Computed values

Within SevenNet-l3i5+D3(BJ) (machine-learned potential), BiSbTe$_{3}$ (P2$_{1}$/m, #11) is found to have a cell volume per atom of 32.5 Å³ per atom. Vanadium substituting for Ti in Hf$_{2}$TiC$_{3}$ (P-3m1, #164) (1-in-4 replacement) was studied in PET-OMat-S (machine-learned potential), where its ΔE$_{sub}$ equals 0.95 eV.